According to r2SCAN+SOC, the trigonal PtAgBi2(10-10) surface (space group P-3m1) (11.5 Å thick film) has a surface energy of 0.56 J/m2.
According to HSE, LiCe2O3H (space group Immm) (remark: doubtful) has a computed band gap of 0.96 eV.
According to GGA-PBEsol, CaScPt2Ga2 (space group P-3m1) has a lowest optical phonon at the zone centre (negative if imaginary) of 65.86 cm⁻¹.
At the HSE level, a neutral Ge vacancy in hexagonal Mn5FeGe3 (space group P63/mcm) (periodic cell with 36 atoms) shows a density of states within about 0.4 eV of the Fermi level of 0.404 states/eV per atom, a spin polarisation near the Fermi level of -35.69 %, a net spin moment of the cell of 86.63 μB and a largest spin moment on one atom of 4.002 μB.
According to PET-OMat-S (machine-learned potential), tetragonal BaSr3Rh4Co4Sn8 (space group I4mm) has a volume of 22.0 Å³/atom.
At the r²SCAN level, tetragonal La4Sn3PbO4 (space group I4mm) shows a density of 6.913 g/cm³, a mean distance to the nearest neighbour of 2.634 Å, a lattice constant a of 5.810 Å, a lattice constant c of 16.83 Å, a mean distance from Sn to its 4 nearest neighbours of 3.150 Å and a mean distance from Pb to its 4 nearest neighbours of 3.160 Å.
According to r²SCAN, Ni at the Cr position in tetragonal CrN (space group I4/mmm) (substitution level 1/16) has a density of states within about 0.4 eV of the Fermi level of 0.362 states/eV per atom, a spin polarisation near the Fermi level of -1.35 %, a net spin moment of the cell of 1.375 μB and a largest spin moment on one atom of 2.450 μB.
At the HSE level, tetragonal Nb5Mo3 (space group P4/mmm) shows a computed band gap of 0.00 eV.
According to PET-MAD-S 1.6+D3(BJ) (machine-learned potential), monoclinic HfCl2Br2 (space group P2/c) has an energy of formation of -1.99 eV/atom.
According to WC, the (11-20) surface of NaRhS2 (space group P-3m1) (10.8 Å film) has an electron affinity of 4.33 eV.
According to r²SCAN, Ca at the Cu position (site 1 of 2) in famatinite-type Cu3AsSe4 (substitution level 1/12) has a density of states within about 0.4 eV of the Fermi level of 0.350 states/eV per atom.
At the r²SCAN level, Ga substituting for Al (next to 6 Ni) in Pt2Ni2Cu2Al9 (space group P-3m1) (1 in 27) shows a lattice constant a of 4.138 Å, a lattice constant c of 14.97 Å, a mean distance from the doped site to its 6 nearest neighbours of 2.493 Å and a change in volume per atom of 0.021 %.
At the HSE level, a neutral Ag-on-Sb antisite (site 2 of 2) in AgSbTe2 (space group P-3m1) (36-atom cell, from the pure elements) (remark: doubtful: it includes the strain energy of another functional's geometry) shows a defect formation energy of -0.99 eV.
According to GGA-PBEsol, a neutral Ca-on-W antisite in orthorhombic Sr2CaWN4 (space group Pmn21) (32-atom cell, chemical potentials of the pure elements) has a defect formation energy of 8.54 eV.
At the PET-OMat-S (machine-learned potential) level, tetragonal Ti2In3 (space group P4/m) shows a lowest optical phonon at the zone centre (negative if imaginary) of 91.13 cm⁻¹.
According to GGA-PBEsol, the tetragonal Au2GaSb(110) surface (space group I-42d) (11.2 Å thick film) (remark: doubtful: the cells may differ in a second way, such as a distortion that only some of them made, so their differences needn't come from the stated change) has a work function of 4.61 eV.
According to SevenNet-l3i5+D3(BJ) (machine-learned potential), monoclinic V2CdBr6 (space group C2/m) (remark: not the ground state) has a bulk modulus of 21 GPa.
At the PET-MAD-S 1.6 (machine-learned potential) level, a neutral S vacancy in monoclinic Pb6S2SeTe3 (space group C2/m) (36-atom cell, chemical potentials of the pure elements) shows a defect formation energy of 2.48 eV.
At the PET-OMat-S+D3(BJ) (machine-learned potential) level, P substituting for N in Ba3ZnN2O (space group P4/mmm) (1 in 8) shows a substitution energy of -0.03 eV.
At the PET-OMat-S (machine-learned potential) level, In at the Zn position (8-fold site) in cubic Ru9Zn7Sb8 (space group Fm-3m) (substitution level 1/7) shows a substitution energy of 1.19 eV.
At the GGA-PBEsol level, the (100) surface of Sc4GeS3 (space group I4/mmm) (7.8 Å film) shows a work function of 3.36 eV.
At the r²SCAN level, the (11-20) surface of Sc2AsS (space group R-3m) (7.5 Å film) shows a surface energy of 1.30 J/m2.
At the DFT-LDA level, a neutral Se vacancy (next to 4 Pb and 2 Sn) in monoclinic Pb2SnS2Se (space group Pm) (24-atom cell, chemical potentials of the pure elements) (remark: doubtful: it includes the strain energy of another functional's geometry) shows a defect formation energy of 2.46 eV.
At the r²SCAN level, the orthorhombic ScIrGa2(110) surface (space group Cmcm) (7.7 Å thick film) shows a density of states within about 0.2 eV of the Fermi level of 0.563 states/eV per atom.